DFT results

Compound & Space group & Case & Functional & Surface energy [J/m²] \\
\hline
Nb13In3 & Fm-3 & (312) surface & r2SCAN & 2.25 \\
Ca-Ni-Sn compound Ca$_{3}$Ni$_{2}$Sn$_{7}$ & Cmmm, #65 & (110) surface, no spin & r2SCAN+rVV10 & 0.85 \\
LuInO3 & R-3 & (11-20) surface & r2SCAN & 1.46 \\
DyMgAl & P-62m & (0001) surface & r2SCAN & 1.37 \\
CoAl6Ge2 & P-62m & (11-20) surface, no spin & r2SCAN+rVV10 & 1.23 \\
PbPr2Se4 (112) & I-42d & - & r2SCAN & 0.50 \\
YMgIn & P-62m & (11-20) surface & r2SCAN & 1.14 \\
Be$_{2}$Sn$_{2}$As$_{3}$P & C2, #5 & (20$\bar{1}$) surface & r2SCAN+rVV10 & 0.99 \\
hexagonal Laves phase MgIr$_{2}$ & - & (10$\bar{1}$2) surface & r2SCAN & 1.93 \\
gamma-indium(III) selenide & - & (10$\bar{1}$1) surface & r2SCAN+rVV10 & 0.47 \\
Y$_{4}$C$_{5}$ (yttrium carbide) & Pbam, #55 & (210) surface & r2SCAN+rVV10 & 1.53 \\
RbNaTe & P4/nmm & (101) surface & r2SCAN+rVV10 & 0.33 \\